We ran vdW-DF-cx on Cu$_{4}$Ag$_{4}$Ge (copper silver germanide) in I4/mmm, tetragonal and found that its volume per atom is 14.5 A^3/atom.